Computed values

r2SCAN meta-GGA run on NiSe2 [No. 164] (remark: doubtful: it includes the strain energy of another functional's geometry) finished: relative energy (pyrite phase = 0) = -68.61 meV per atom